When YAuF6 (space group C2/m, no. 12) is calculated with DFT-r2SCAN, the formation energy is -2.78 eV per atom.